compound & symmetry & system & theory & remark & surface energy γ [J m⁻²] \\
\hline
LaCo2Ge2 & I4/mmm & (001) surface & r2SCAN & - & 1.26 \\
K$_{6}$Si$_{2}$OS$_{6}$ & P2$_{1}$/c & (12$\bar{1}$) surface & r2SCAN & perhaps lowered by a distortion & 0.36 \\
V$_{2}$SiO$_{5}$ & I4$_{1}$/amd & (001) surface & r2SCAN & may be polar & 2.21 \\
Zn$_{3}$SeS$_{2}$ & Cc & (101) surface & r2SCAN+rVV10 & - & 0.64 \\
PdSe & P4$_{2}$/mbc & (110) surface & r2SCAN & - & 0.77 \\
ScNb$_{2}$O$_{6}$ & P2$_{1}$/c & (11$\bar{1}$) surface & r2SCAN & - & 0.73 \\
ScNi$_{3}$Si$_{2}$ & C2/m & (201) surface & r2SCAN & - & 2.05 \\
Ca$_{4}$ZrN$_{4}$ & P$\bar{1}$ & (01$\bar{1}$) surface & r2SCAN & - & 1.05 \\
YNi5 & P6/mmm & (21-31) surface & r2SCAN & - & 2.15 \\
Tl4V2O7 & P-3m1 & (20-21) surface & r2SCAN & - & 0.28 \\
TiSn$_{2}$ & Fddd & (010) surface & r2SCAN & - & 0.93 \\
Nb$_{8}$Mn & I4/mmm & (101) surface & r2SCAN & - & 2.42 \\
AgInTeSe & Cc & (221) surface & r2SCAN+rVV10 & - & 0.45 \\
Hg2Cd3SeS4 & Imm2 & (031) surface & r2SCAN & - & 0.41 \\
Ga$_{4}$GeSb$_{2}$Se & I$\bar{4}$ & (102) surface & r2SCAN & - & 0.59 \\
cubic TiS2 & Fd-3m & (110) surface & r2SCAN & - & 0.58 \\
CaCu$_{2}$Zn$_{9}$ & I4$_{1}$/amd & (110) surface & r2SCAN & - & 1.16 \\
Cu$_{5}$S$_{4}$ & I$\bar{4}$2m & (101) surface & r2SCAN & - & 0.59 \\
Al$_{2}$GeTe & I$\bar{4}$2d & (101) surface & r2SCAN+rVV10 & may be polar & 0.90 \\
YP$_{5}$ & P2$_{1}$/m & (10$\bar{1}$) surface & r2SCAN & - & 0.79 \\
SrGeTeO$_{6}$ & P312 & (0001) surface & r2SCAN & - & 1.05 \\
Zr$_{3}$GeO$_{8}$ & I$\bar{4}$2m & (100) surface & r2SCAN & - & 1.57 \\
NaBaBi & P$\bar{6}$2m & (20$\bar{2}$1) surface & r2SCAN & - & 0.53 \\
Mn$_{3}$Fe$_{2}$Si$_{3}$ & P6$_{3}$/mcm & (10$\bar{1}$0) surface & r2SCAN & - & 2.05 \\